DFT results

We ran optB88-vdW//r2SCAN+rVV10 on the reaction Si-H* + Hf(NMe2)4 → Si-NMe2* + HfH(NMe2)3 (Hf(NMe2)4 = tetrakis(dimethylamido)hafnium) on H-terminated Si0.5Ge0.5(100)-(2×1) (one H per dimer atom) (slab cell with a surface area of 1.22 nm²) (remark: not checked against measurements; one random arrangement of the alloy) and found that its energy of the adsorbed products relative to the separated reactants is -0.30 eV and its byproduct desorption energy, E_des is 0.64 eV. When the reaction [C4H9S]* + Ru(tmm)(CO)3 → [C4H9S]Ru(tmm)(CO)2* + CO (Ru(tmm)(CO)3 = tricarbonyl(trimethylenemethane)ruthenium) at a full inhibitor layer of butanethiol (bound by BuSH + NH2* → C4H9S* + NH3; 3.4 per nm²) on dimerized Si(100)-(2×1) slab bearing one NH2 per dimer along one side of the row and one H per dimer along the other (slab cell with a surface area of 1.18 nm²) is calculated with optB88-vdW//r2SCAN+rVV10 (remark: not checked against measurements; a spectator ligand has slipped on or left its metal; an unconfirmed saddle), the apparent activation energy relative to the separated reactants is 1.33 eV and the activation barrier relative to the adsorbed state is 1.95 eV. We ran rev-vdW-DF2//r2SCAN+rVV10 on the reaction [C7H7N]H* + Hf(NMe2)4 → [C7H7N]Hf(NMe2)3* + HNMe2 (Hf(NMe2)4 = tetrakis(dimethylamido)hafnium) at a full inhibitor layer of p-toluidine (bound by toluidine → C7H8N* + ½ H2; 1.9 per nm²) on bare Ru(0001) (1.57 nm² cell) (remark: not checked against measurements) and found that its apparent activation energy relative to the separated reactants is 0.19 eV, its activation barrier relative to the adsorbed state is 0.90 eV, its energy of the adsorbed products relative to the separated reactants is -0.29 eV and its overall reaction energy, separated reactants to separated products is -0.31 eV. We ran r2SCAN+rVV10 on the reaction Ru(tmm)(CO)3 → Ru(tmm)(CO)2* + CO (Ru(tmm)(CO)3 = tricarbonyl(trimethylenemethane)ruthenium) on Ge(100)-(2×1), with one H on each dimer atom (1.28 nm² cell) (remark: not checked against measurements) and found that its energy of the adsorbed products relative to the separated reactants is 0.43 eV, its overall reaction energy, separated reactants to separated products is 0.54 eV and its byproduct desorption energy, E_des is 0.10 eV. When the reaction HfCl4 → HfCl3* + Cl* at a full inhibitor layer of trimethoxy(propyl)silane (bound by Si(nPr)(OMe)3 → SiC6H15O3* + ½ H2; 1.8 per nm²) on bare (111) face of platinum (supercell area 1.67 nm², p_gas = 10 Pa) is calculated with transition-state theory on r2SCAN+rVV10 (remark: not checked against measurements; from a constrained structure, not a true saddle; the top may be a constrained point on the way into the layer; with estimated vibrations), the log10 of the backward rate constant (s⁻¹) at 250 °C is 8.6. We ran transition-state theory on r2SCAN+rVV10 on the reaction Hf(NMe2)4 → C8H23HfN4* + H* (by C-H scission; Hf(NMe2)4 = tetrakis(dimethylamido)hafnium) at a full inhibitor layer of aniline (bound by aniline → C6H6N* + ½ H2; 2.7 per nm²), less one molecule per cell, on bare (110) face of tungsten (supercell area 1.48 nm², p_gas = 10 Pa) (remark: not checked against measurements; with estimated vibrations) and found that its lg(A/s⁻¹) for the forward reaction of the adsorbed reactant, T = 250 °C is 8.5 and its log10 k_fwd (k_fwd in s⁻¹, adsorbed reactant) at 250 °C is 3.9. When the reaction Ru(tmm)(CO)3 → Ru(tmm)(CO)2* + CO* (Ru(tmm)(CO)3 = tricarbonyl(trimethylenemethane)ruthenium) at a full inhibitor layer of aniline (bound by aniline → C6H6N* + ½ H2; 3.7 per nm²) on bare Cu(110) (1.08 nm² cell) is calculated with optB88-vdW//r2SCAN+rVV10 (remark: not checked against measurements; from a constrained structure, not a true saddle), the apparent activation energy relative to the separated reactants is 0.56 eV, the activation barrier relative to the adsorbed state is 1.32 eV and the transition-state destabilization by the inhibitor (positive if raised), inhibited minus uninhibited surface at their respective best sites is 1.79 eV. We ran transition-state theory on rev-vdW-DF2//r2SCAN+rVV10 on the reaction Ru(tmm)(CO)3 → Ru(tmm)(CO)2* + CO (Ru(tmm)(CO)3 = tricarbonyl(trimethylenemethane)ruthenium) at a full inhibitor layer of acetic acid (bound by AcOH + OH* → C2H3O2* + H2O; 4.1 per nm²) on OH-terminated a-MoO3 (4.1 OH/nm²) as a model for molybdenum native oxide (supercell area 1.46 nm², p_gas = 10 Pa) (remark: not checked against measurements; a structure isn't fully relaxed; from a constrained structure, not a true saddle; one patch of a glass that a learned potential made; the reference layer relaxed to a lower form; with estimated vibrations) and found that its log10 k_fwd (k_fwd in s⁻¹, adsorbed reactant) at 250 °C is -2.2 and its log10 of the backward rate constant (s⁻¹) at 250 °C is 6.0. We ran HSE06-D3(BJ)//r2SCAN+rVV10 on the reaction [C2H5O]* + MoCl5 → Cl* + [C2H5O]MoCl4 at a full inhibitor layer of ethanol (bound by EtOH + OH* → C2H5O* + H2O; 3.4 per nm²) on amorphous WO3 surface bearing 4.1 OH groups per square nanometer, a model of the native oxide on W metal (slab cell with a surface area of 1.46 nm²) (remark: not checked against measurements; one patch of a glass that a learned potential made) and found that its overall reaction energy, separated reactants to separated products is 0.23 eV. When the reaction Ru(PhEt)(Et-chd) → Ru(PhEt)* + Et-chd (Ru(PhEt)(Et-chd) = (1-ethyl-1,4-cyclohexadiene)(ethylbenzene)ruthenium) on bare amorphous Al2O3 (1.11 nm² cell, gas at 10 Pa) is calculated with transition-state theory on ωB97M-V//r2SCAN+rVV10 (remark: r2SCAN+rVV10 missed its lab check on sticking probabilities; a higher saddle may lie on the way; a lower path may exist; crowded by its periodic images; includes a rearrangement of the surface; one patch of a glass that a learned potential made; the saddle may be that of another motion), the log10 of the site-normalized net reaction rate in s⁻¹ at 150 °C, with competing channels neglected is -6.6, the log10 of the site-normalized net reaction rate in s⁻¹ at 250 °C, with competing channels neglected is -2.3, the log10 of the site-normalized net reaction rate in s⁻¹ at 350 °C, with competing channels neglected is 0.5 and the log10 of the site-normalized net reaction rate in s⁻¹ at 450 °C, with competing channels neglected is 1.4. When the reaction HfCl4 → HfCl3* + Cl* at a full inhibitor layer of 1,2,4-triazole (bound by triazole + OH* → C2H2N3* + H2O; 4.2 per nm²) on a-HfO2 slab with 6.7 surface OH per nm² (slab cell with a surface area of 1.19 nm²) is calculated with r2SCAN+rVV10 (remark: one patch of a glass that a learned potential made), the length of the reacting Hf–O bond in the transition-state structure is 2.21 Å, the d_short(Cl-Hf) of the reacting pairs at the TS is 2.47 Å and the longer active Cl-Hf distance in the transition state is 3.45 Å. We ran transition-state theory on r2SCAN+rVV10 on the reaction [C2H5S]* + Mo(CO)6 → [C2H5S]Mo(CO)5* + CO at a full inhibitor layer of ethanethiol (bound by EtSH → C2H5S* + ½ H2; 5.0 per nm²), less one molecule per cell, on bare TiN(100) (1.78 nm² cell, gas at 10 Pa) (remark: not checked against measurements; other bonds change too; with estimated vibrations) and found that its log10 of the backward rate constant (s⁻¹) at 250 °C is 10.0. We ran r2SCAN+rVV10 on HfCl4 adsorbed on a full inhibitor layer of butanethiol (bound by BuSH + OH* → C4H9S* + H2O; 5.5 per nm²) on OH-terminated wurtzite ZnO(0001) with a bridging hydroxyl density of 5.6 nm⁻² (slab cell with a surface area of 1.44 nm²) (remark: the polar slab has an unscreened field) and found that its closest approach of the molecule's Hf to any inhibitor H atom is 2.90 Å, its height of the precursor Hf atom above the topmost heavy atom of the undisturbed layer is 3.1 Å and its adsorbate net charge from Bader analysis is 0.00 e. When the reaction Ru(tmm)(CO)3 → C7H5O3Ru* + H* (by C-H scission, and then H2O leaves to the gas; Ru(tmm)(CO)3 = tricarbonyl(trimethylenemethane)ruthenium) at a full inhibitor layer of butylphosphonic acid (bound by BuPO3H2 → PC4H10O3* + H*; 2.8 per nm²), less one molecule per cell, on wurtzite-structure (B4) CoO(0001) with 5.7 bridging OH per nm², standing in for the native oxide of cobalt (supercell area 1.40 nm², p_gas = 10 Pa) is calculated with transition-state theory on optB88-vdW//r2SCAN+rVV10 (remark: not checked against measurements; from a constrained structure, not a true saddle; the highest top is that of the by-product's leaving; the true top may be higher; this method nearly closes the oxide's gap; with estimated vibrations), the log10 k_fwd (k_fwd in s⁻¹, adsorbed reactant) at 250 °C is -5.7. We ran HSE06-D3(BJ)//r2SCAN+rVV10 on methoxo(methyl)bis(methylcyclopentadienyl)hafnium adsorbed on hydroxylated SiO2(101) in the α-cristobalite phase with 4.9 single (Q³) silanol sites per nm² (slab cell with a surface area of 1.63 nm²) (remark: not checked against measurements) and found that its molecular E_ads, negative for exothermic adsorption is -1.23 eV. When bis(ethylcyclopentadienyl)ruthenium adsorbed on molybdenum (110) surface with an ordered (2×1) oxygen adlayer in three-fold hollows at half-monolayer coverage (slab cell with a surface area of 1.12 nm²) is calculated with optB88-vdW//r2SCAN+rVV10 (remark: not checked against measurements), the molecular E_ads, negative for exothermic adsorption is -1.17 eV. When MoCl5 adsorbed on a full inhibitor layer of aniline (bound by aniline → C6H6N* + ½ H2; 2.4 per nm²), less one molecule per cell, on bare Ta(110) (1.23 nm² cell, gas at 10 Pa) is calculated with transition-state theory on optB88-vdW//r2SCAN+rVV10 (remark: not checked against measurements; with estimated vibrations), the log10 of the equilibrium site occupancy (fraction of sites) by the intact molecule at 400 °C, neglecting reactions is 0.0. When the reaction O-H* + Ru(tmm)(CO)3 → O-Ru(CO)3(tmm·H)* (Ru(tmm)(CO)3 = tricarbonyl(trimethylenemethane)ruthenium) at a full inhibitor layer of (dimethylamino)trimethylsilane (bound by SiMe3(NMe2) + H* → SiC3H9* + C2H7N; 2.3 per nm²) on hydroxylated rutile SnO2(110), with 4.7 terminal OH and 4.7 bridging OH per nm² (1.29 nm² cell, gas at 10 Pa) is calculated with transition-state theory on rev-vdW-DF2//r2SCAN+rVV10 (remark: not checked against measurements; from a constrained structure, not a true saddle; other bonds change too; sensitive to the slab's thickness; the final products' energy is unknown; with estimated vibrations), the log10 of the site-normalized net reaction rate in s⁻¹ at 150 °C, with competing channels neglected is -40.9, the log10 of the site-normalized net reaction rate in s⁻¹ at 250 °C, with competing channels neglected is -33.2 and the log10 of the site-normalized net reaction rate in s⁻¹ at 350 °C, with competing channels neglected is -28.0. We ran r2SCAN+rVV10 on the reaction Ru(acac)(CO)2* + H2 → RuH(CO)2* + Hacac on Cu2O(100) with 5.6 bridging OH per nm² (a model of copper's native oxide), carrying the product of O-H* + Ru(acac)2(CO)2 → O-Ru(acac)(CO)2* + Hacac (slab cell with a surface area of 1.43 nm²) (remark: not checked against measurements; the precursor's own reaction is doubtful; the reference surface relaxed to a lower form; the surface rearranged as it relaxed) and found that its energy of the adsorbed products relative to the separated reactants is -0.71 eV, its overall reaction energy, separated reactants to separated products is 0.94 eV, its ΔE, separated reactants → separated products, annealed surface is 0.83 eV and its byproduct desorption energy, E_des is 1.64 eV. We ran transition-state theory on optB88-vdW//r2SCAN+rVV10 on the reaction O-H* + SiMe3(NMe2) → O-SiMe3* + HNMe2 (SiMe3(NMe2) = (dimethylamino)trimethylsilane) on a-Ta2O5 slab with 4.7 surface OH per nm² (supercell area 1.27 nm², p_gas = 10 Pa) (remark: r2SCAN+rVV10 missed its lab check on sticking probabilities; a lower path may exist; one patch of a glass that a learned potential made; the slab has a lower form) and found that its log10 of the site-normalized net reaction rate in s⁻¹ at 150 °C, with competing channels neglected is 4.3, its log10 of the site-normalized net reaction rate in s⁻¹ at 250 °C, with competing channels neglected is 3.7, its log10 of the site-normalized net reaction rate in s⁻¹ at 350 °C, with competing channels neglected is 2.6 and its log10 of the site-normalized net reaction rate in s⁻¹ at 450 °C, with competing channels neglected is 1.9. We ran r2SCAN+rVV10 on the reaction N-H* + Ru(tmm)(CO)3 → N-Ru(CO)3(tmm·H)* (Ru(tmm)(CO)3 = tricarbonyl(trimethylenemethane)ruthenium) at a full inhibitor layer of phenol (bound by phenol → C6H5O* + H*; 1.7 per nm²) on amorphous Si3N4 with 4.3 NH2 and 4.3 NH per nm² (1.16 nm² cell) (remark: not checked against measurements; its edge-sharing tetrahedra may be unusually reactive; one patch of a glass that a learned potential made; the slab has a lower form) and found that its energy of the adsorbed products relative to the separated reactants is 0.25 eV. We ran transition-state theory on rev-vdW-DF2//r2SCAN+rVV10 on bis(ethylcyclopentadienyl)ruthenium adsorbed on a full inhibitor layer of butanethiol (bound by BuSH → C4H9S* + ½ H2; 7.0 per nm²), less one molecule per cell, on bare (111) face of rhodium (slab cell with a surface area of 0.99 nm²) (remark: not checked against measurements; its electronic state is in doubt; r2SCAN+rVV10's magnetism here may be an artefact; the reference layer relaxed to a lower form; with estimated vibrations) and found that its log10 of the molecular desorption rate constant in s⁻¹ at 150 °C is 12.1.